## Ge-IV, +3% equibiaxial strain in (110)
DFT (PBEsol) results
DOS near E<sub>F</sub> (about ±0.2 eV): 0.210 states/eV per atom
elastic strain energy: 14.99 meV atom⁻¹
average in-plane stress (tensile positive): 3.656 GPa

## HfN<sub>3</sub>TiZr (P-3m1), P-3m1 ordering, 0% unlike pairs
DFT (PBEsol) results
mean atomic volume: 11 A^3/atom

## Al<sub>3</sub>N<sub>4</sub>Sc (P3m1), under 4 GPa pressure
TPSS results
hole conductivity effective mass (directional harmonic mean): 1.342 m_0

## TeV (Cmcm)
rVV10 results
maximum local spin moment: 1.892 Bohr magnetons

## H<sub>2</sub>INaO<sub>2</sub> (Cmcm), at the lattice parameters of NaIO<sub>2</sub>F<sub>2</sub>
DFT-LDA results
conduction-band effective mass: 0.70 m_0

## KSrCO3F (P-6m2), +1% biaxial strain in the (0001) plane
DFT (PBEsol) results
conduction-band effective mass: 0.59 m_0

## O<sub>6</sub>RuSr<sub>2</sub>V (P-1)
PBE+U results
formation energy from the elements: -2.6 eV per atom

## CoMnNi<sub>3</sub>Pd<sub>3</sub> (P-4m2), -1% uniaxial strain parallel to [001]
DFT (PBEsol) results
DOS near E<sub>F</sub> (about ±0.2 eV): 1.097 states/eV per atom
spin polarisation in the vicinity of the Fermi level: -68.78 %
maximum local spin moment: 3.680 Bohr magnetons
elastic strain energy: 0.572 meV atom⁻¹
applied uniaxial stress (σ > 0 for tension): -1.525 GPa

## AlCrFe<sub>2</sub> (Fm-3m)
DFT-LDA results
DOS near E<sub>F</sub> (about ±0.2 eV): 1.388 states/eV per atom
average Fermi velocity: 1.331 10⁵ m/s
maximum local spin moment: 0.000 Bohr magnetons

## AsNb<sub>2</sub>O<sub>10</sub>Ta (P4mm)
DFT (PBEsol) results
conduction-band effective mass: 0.38 m_0

## FeNiTe<sub>2</sub> (P-3m1), (10-10) biaxial strain, ε<sub>∥</sub> = -4.5%, ε<sub>⊥</sub> = 0
DFT-LDA results
DOS near E<sub>F</sub> (about ±0.2 eV): 0.828 states/eV per atom
average Fermi velocity: 3.337 10⁵ m/s
elastic strain energy: 72.27 meV atom⁻¹
average in-plane stress (tensile positive): -17.23 GPa

## MgPbCl2Br2 (Cm)
PET-OMat-S+D3(BJ) (machine-learned potential) results
formation energy from the elements: -1.6 eV per atom